ωB97X-D3(BJ) predicts that gaseous CuCl(N2)⁻ (doublet, anion of: chloro(dinitrogen)copper) has a charge on the Cu atom from Hirshfeld population analysis (HPA) of 0.18 e, a charge on the Cl atom from Hirshfeld population analysis (HPA) of -0.55 e, a Hirshfeld charge on the dinitrogen ligand of -0.62 e, a Hirshfeld spin on Cu of 0.12, a Hirshfeld spin on Cl of 0.02 and a Hirshfeld spin population on the dinitrogen ligand of 0.86. ωB97X-D3(BJ) gives gaseous CuCp(NMe3)⁺ (doublet, cation of: (cyclopentadienyl)(trimethylamine)copper) a charge on the Cu atom from Hirshfeld population analysis (HPA) of 0.45 e, a q_Hirshfeld(Cp) of 0.23 e, a Hirshfeld charge on the trimethylamine ligand of 0.33 e, a Hirshfeld spin on Cu of 0.16, a Hirshfeld ρ_spin(Cp) of 0.83 and a Hirshfeld spin population on the trimethylamine ligand of 0.01. ωB97X-D3(BJ) predicts that gaseous Cu(NH2) (name: amidocopper) has a charge on the Cu atom from Hirshfeld population analysis (HPA) of 0.35 e and a Hirshfeld charge of the amido ligand of -0.35 e. ωB97X-D3(BJ) predicts that gaseous CuCp(N2)⁺ (doublet, cation of: (cyclopentadienyl)(dinitrogen)copper) (remark: a structure keeps a stray imaginary mode) has a charge on the Cu atom from Hirshfeld population analysis (HPA) of 0.54 e, a q_Hirshfeld(Cp) of 0.32 e, a Hirshfeld charge on the dinitrogen ligand of 0.15 e, a Hirshfeld spin on Cu of 0.19, a Hirshfeld ρ_spin(Cp) of 0.80 and a Hirshfeld spin population on the dinitrogen ligand of 0.01.